r2SCAN, with independent particles gives hcp yttrium an Im(ñ) of the film at 248 nm of 1.55 and a film refractive index at 248 nm of 1.31.

r2SCAN, with independent particles gives Ho4PtCu3 (Pm) an Im(ñ) of the film at 248 nm of 2.10 and a film refractive index at 248 nm of 1.56.

r2SCAN with the gap of HSE06, with independent particles predicts that orthorhombic Sr2Fe3O3Se2 (Pbam) has an Im(ñ) of the film at 248 nm of 0.58 and a film refractive index at 248 nm of 2.69.

r2SCAN with the gap of HSE06, with independent particles predicts that monoclinic LiMn3O6 (C2/m) has an Im(ñ) of the film at 248 nm of 0.86 and a film refractive index at 248 nm of 3.07.

r2SCAN with the gap of HSE06, with independent particles predicts that tetragonal lead(II) titanate has an Im(ñ) of the film at 248 nm of 0.83 and a film refractive index at 248 nm of 3.17.

r2SCAN with the gap of HSE06, with independent particles gives orthorhombic CuMgInTe3 (C222_1) an Im(ñ) of the film at 248 nm of 1.81 and a film refractive index at 248 nm of 2.78.

r2SCAN, with independent particles gives orthorhombic Ca3Au7Sn2Ge2 (Imm2) an Im(ñ) of the film at 248 nm of 1.90 and a film refractive index at 248 nm of 1.43.

r2SCAN with the gap of HSE06, with independent particles gives triclinic CaRuO4 (P-1) an Im(ñ) of the film at 248 nm of 0.85 and a film refractive index at 248 nm of 2.28.

r2SCAN with the gap of HSE06, with independent particles gives monoclinic IrV3O9 (C2/c) an Im(ñ) of the film at 248 nm of 1.07 and a film refractive index at 248 nm of 2.16.

r2SCAN, with independent particles gives orthorhombic Mg2ZnGa3 (Cmcm) an Im(ñ) of the film at 248 nm of 2.76 and a film refractive index at 248 nm of 0.37.

r2SCAN+rVV10, with independent particles predicts that Ag3BiTe4 (C2/m) has an Im(ñ) of the film at 248 nm of 2.07 and a film refractive index at 248 nm of 1.27.

r2SCAN, with independent particles predicts that SrZn2Al4 (Cmmm) has an Im(ñ) of the film at 248 nm of 2.72 and a film refractive index at 248 nm of 0.48.

r2SCAN+U with the gap of HSE06, with independent particles gives triclinic ZnNi9O10 (P-1) an Im(ñ) of the film at 248 nm of 0.30 and a film refractive index at 248 nm of 3.32.

r2SCAN, with independent particles predicts that monoclinic Ba3Ge2N2 (P2_1/m) has an Im(ñ) of the film at 248 nm of 1.43 and a film refractive index at 248 nm of 2.02.

r2SCAN, with independent particles gives Sc3PtSi3 (Pnma) an Im(ñ) of the film at 248 nm of 2.20 and a film refractive index at 248 nm of 2.32.

r2SCAN, with independent particles gives cubic HfNbFe4 (F-43m) an Im(ñ) of the film at 248 nm of 2.62 and a film refractive index at 248 nm of 1.80.

r2SCAN, with independent particles predicts that rhombohedral Sc4HfN4 (R-3m) has an Im(ñ) of the film at 248 nm of 1.20 and a film refractive index at 248 nm of 2.57.

r2SCAN+rVV10, with independent particles gives orthorhombic Y3Al2Sn2 (Immm) an Im(ñ) of the film at 248 nm of 2.55 and a film refractive index at 248 nm of 1.83.

r2SCAN+U with the gap of HSE06, with independent particles gives Mn2V3O8 (C2/m) an Im(ñ) of the film at 248 nm of 0.77 and a film refractive index at 248 nm of 2.46.

r2SCAN with the gap of HSE06, with independent particles predicts that monoclinic NaAu3O4 (P2_1/c) has an Im(ñ) of the film at 248 nm of 1.16 and a film refractive index at 248 nm of 2.40.

r2SCAN, with independent particles predicts that ZrNi6Si6 (P6/mmm) has an Im(ñ) of the film at 248 nm of 2.51 and a film refractive index at 248 nm of 2.90.

r2SCAN+rVV10, with independent particles gives orthorhombic Hf2Sb3Te (Pnnm) an Im(ñ) of the film at 248 nm of 3.00 and a film refractive index at 248 nm of 2.15.

r2SCAN with the gap of HSE06, with independent particles predicts that cubic trisilver arsenate (P-43n) has an Im(ñ) of the film at 248 nm of 0.34 and a film refractive index at 248 nm of 2.22.

r2SCAN with the gap of HSE06, with independent particles predicts that orthorhombic Sr3Fe2O5 (Immm) has an Im(ñ) of the film at 248 nm of 1.18 and a film refractive index at 248 nm of 2.46.

r2SCAN+U with the gap of HSE06, with independent particles gives Ruddlesden–Popper Sr3V2O7 an Im(ñ) of the film at 248 nm of 1.22 and a film refractive index at 248 nm of 2.36.

r2SCAN, with independent particles gives spinel CuTi2S4 an Im(ñ) of the film at 248 nm of 1.88 and a film refractive index at 248 nm of 2.18.

r2SCAN with the gap of HSE06, with independent particles predicts that Tb2(CN2)NBr (Cmmm) has an Im(ñ) of the film at 248 nm of 0.50 and a film refractive index at 248 nm of 3.05.

r2SCAN, with independent particles predicts that 1T-SiTe2 (P-3m1) has an Im(ñ) of the film at 248 nm of 3.07 and a film refractive index at 248 nm of 1.96.

r2SCAN with the gap of HSE06, with independent particles gives tetragonal LuCu2O4 (I4_1/a) an Im(ñ) of the film at 248 nm of 1.23 and a film refractive index at 248 nm of 1.86.

r2SCAN+U with the gap of HSE06, with independent particles predicts that monoclinic sodium iron double tungstate (P2/c) has an Im(ñ) of the film at 248 nm of 0.58 and a film refractive index at 248 nm of 2.70.

r2SCAN with the gap of HSE06, with independent particles predicts that tetragonal BaRuO4 (I4_1/a) has an Im(ñ) of the film at 248 nm of 0.97 and a film refractive index at 248 nm of 2.23.

r2SCAN, with independent particles predicts that rhombohedral Fe2Co2Ge (R-3m) has an Im(ñ) of the film at 248 nm of 1.92 and a film refractive index at 248 nm of 1.87.